Simulation summary

At the PET-OMAD-S+D3(BJ) (machine-learned potential) level, hexagonal K₃Sb shows an elastic constant C44 of 5.24 GPa, a Poisson's ratio (Hill average) of 0.261, a longitudinal speed of sound in a polycrystal of 3.126 km/s, a transverse speed of sound in a polycrystal of 1.778 km/s and an elastic Debye temperature of 174.5 K.
At the HSE06@PBE level, Ca₂ZrSnO₆ (P4/mmm, #123) shows a calculated band gap of 4.54 eV.
According to SevenNet-0+D3(BJ) (machine-learned potential), MgSiNSb (P3m1, #156) (+1% [0001] uniaxial strain) (remark: doubtful: it relaxed to a cell whose proportions differ from the given one's by over 8%) has a volume of 18.7 Å³/atom.
At the PET-OMat-S (machine-learned potential) level, DyCeFe2Si2 (P4mm) (remark: without LO-TO splitting) shows a highest zone-center phonon of 378 cm-1.
At the PBE level, D022 TiAl3 (I4/mmm) (-0.8% uniaxial strain along [110]) shows a density of states within about 0.2 eV of the Fermi level of 0.435 states/eV per atom, a mean Fermi velocity of 4.633 10⁵ m/s, an energy relative to the unstrained cell of 0.901 meV/atom and a uniaxial stress, positive in tension of -2.117 GPa.
In experiments on CdS (sphalerite, F-43m) at ambient pressure, the band gap is 2.42 eV (298 K). At the PBE0@PBE level, CdS (P6₃mc, #186) (4.5 GPa) shows a calculated smallest direct gap of 2.804 eV.
According to PBE+D3, SnGeSiSe6 (P2) has a calculated smallest direct gap of 0.373 eV.
According to HSE06@PBE, LaYO₃ (P3̄m1, #164) has a calculated band gap of 5.73 eV.